At the DFT-HSE06 level, La2Pd2PAsO2 in P4mm, No. 99 shows a computed band gap Eg of 0.00 eV.